{"formula": "CoPt2", "sg": "Cmcm, No. 63", "xc": "r2SCAN-L", "density of states within about 0.2 eV of the Fermi level [states/eV per atom]": 0.936, "spin polarisation near the Fermi level [%]": -47.54, "largest spin moment on one atom [μB]": 1.963}
{"formula": "Cu2HgGeS3Se", "sg": "Cm", "case": "Ga substituting for Hg, 1 in 4", "xc": "HSEsol", "calculated widest gap near the Fermi level [eV]": 0.575, "calculated gap between filled and empty levels [eV]": 0.000}
{"formula": "YHOSe", "sg": "P21/m", "case": "(110) surface, 12.5 Å film", "xc": "r2SCAN", "ionization energy [eV]": 3.92}
{"formula": "AlGa3Si2O10", "sg": "Cm, No. 8", "xc": "r2SCAN", "remark": "doubtful: two programs disagree under PBEsol", "hole mass (harmonic mean over directions) [m_e]": 2.018}
{"formula": "stannite Cu2CdSiTe4", "sg": "I-42m", "case": "Ir substituting for Cd, 1 in 4", "xc": "HSE06", "remark": "doubtful: a missing or small moment may come from starting with too little spin, or none", "calculated gap between filled and empty levels [eV]": 0.000}
{"formula": "La3RhZn3Sn2", "sg": "P-62m", "xc": "vdW-DF2", "calculated band gap [eV]": 0.00}
{"formula": "HfIrCoIn", "sg": "F-43m", "case": "(110) surface, 6.7 Å film", "xc": "r2SCAN", "magnetic moment [μB per atom]": 0.22}
{"formula": "Zr6RuInSi", "sg": "P-6, No. 174", "xc": "HSE06", "volume [Å³ per atom]": 20.7}
{"formula": "manganese hexafluorotitanate (MnTiF6)", "sg": "Fm-3m, No. 225", "case": "(001) facet, 4.0 Å slab", "xc": "MACE-MPA-0 (machine-learned potential)", "surface energy [J/m²]": 0.45}
{"formula": "CuNi2TeO6", "sg": "R3, No. 146", "case": "neutral nickel vacancy defect (site 2 of 2), 40 atoms/cell", "xc": "PBEsol+U", "density of states within about 0.4 eV of the Fermi level [states/eV per atom]": 0.192, "spin polarisation near the Fermi level [%]": 16.76, "net spin moment of the cell [μB]": 4.346, "largest spin moment on one atom [μB]": 1.735}
{"formula": "Ca6HfSe5S3", "sg": "Fmm2, No. 42", "xc": "r2SCAN", "transverse speed of sound in a polycrystal [km/s]": 2.946, "elastic Debye temperature [K]": 327.0}
{"formula": "Mg4GaSn", "sg": "P4/mmm, No. 123", "case": "(101) facet, 7.6 Å slab", "xc": "HSE06", "remark": "doubtful: it includes the strain energy of another functional's geometry", "surface energy [J/m²]": 0.59}
{"formula": "Mg2RhIn", "sg": "Cmcm, No. 63", "xc": "SevenNet-0 (machine-learned potential)", "volume [Å³ per atom]": 18.2}
{"formula": "RbLaSe2", "sg": "R-3m", "case": "Br substituting for Se, 12.5% Br", "xc": "r2SCAN", "lattice constant a [Å]": 4.448, "lattice constant c [Å]": 23.90, "mean distance from the doped site to its 3 nearest neighbours [Å]": 3.209, "change in volume per atom [%]": -0.544}
{"formula": "Ba2SrAg", "sg": "R3m", "case": "(11-20) surface, 9.0 Å film", "xc": "r2SCAN", "work function [eV]": 2.42}
{"formula": "Rb2NaMnO4", "sg": "P21/m, No. 11", "case": "(010) facet, 11.9 Å slab", "xc": "HSE06", "calculated band gap [eV]": 3.36}